crystal, system, method, remark, thermochemical threshold energy at 0 K [eV]
"e + MoSCl₄ → S + MoCl₄+ + 2e (dissociative ionization, gas phase)", -, CCSD(T)//ωB97X-D3(BJ), not checked against measurements; some of this molecule's thresholds have a large triples correction, 11.73
CH₂Cl + I⁻ channel of DEA to gaseous CH₂ClI, -, r²SCAN-D4//ωB97X-D3(BJ), not checked against measurements, -1.07
gas-phase ion-pair formation e⁻ + MoCl3(OMe) → MoCl2(OMe)⁺ + Cl⁻ + e⁻, -, B2GP-PLYP-D3(BJ)//ωB97X-D3(BJ), not checked against measurements, 7.78
electron-attachment-induced dissociation of gaseous RuO into Ru⁻ and a neutral oxygen atom, -, ωB97M-V//ωB97X-D3(BJ), not checked against measurements; an atom's spin-orbit lowering may be too small, 3.71
gas-phase dissociative ionization e⁻ + BCl3(NMe3) → BCl3⁺ + NMe3 + 2 e⁻, -, PBE0-D3(BJ)//ωB97X-D3(BJ), not checked against measurements, 12.53
the gas-phase dissociative electron attachment e⁻ + InEt → In + C2H5⁻, -, CCSD(T)//ωB97X-D3(BJ), not checked against measurements, 2.18
the gas-phase dissociative ionization e⁻ + InF3(OMe2) → InF2(OMe2) + F⁺ + 2 e⁻, -, PBE0-D3(BJ)//ωB97X-D3(BJ), not checked against measurements, 21.98
gas-phase TaF₅⁺ production via e⁻ + TaF₅(NH₃) → TaF₅⁺ + NH₃ + 2e⁻, -, B2GP-PLYP-D3(BJ)//ωB97X-D3(BJ), not checked against measurements, 14.74
gas-phase SiCl₂⁺ production via e⁻ + SiCl₂(NH₂) → SiCl₂⁺ + NH₂ + 2e⁻, -, B2GP-PLYP-D3(BJ)//ωB97X-D3(BJ), not checked against measurements, 12.27
gas-phase ion-pair formation e⁻ + AlMe3(NCMe) → AlMe3⁻ + MeCN⁺ + e⁻, NCMe: acetonitrile, PBE0-D3(BJ)//ωB97X-D3(BJ), not checked against measurements, 12.52
the gas-phase ion-pair formation e⁻ + WSCl3 → WSCl2⁺ + Cl⁻ + e⁻, -, r²SCAN-D4//ωB97X-D3(BJ), not checked against measurements, 8.55
gas-phase ion-pair formation e⁻ + isoprene → CH2CHCCH2⁺ + CH3⁻ + e⁻, "parent molecule: 2-methyl-1,3-butadiene", r²SCAN-D4//ωB97X-D3(BJ), not checked against measurements, 11.20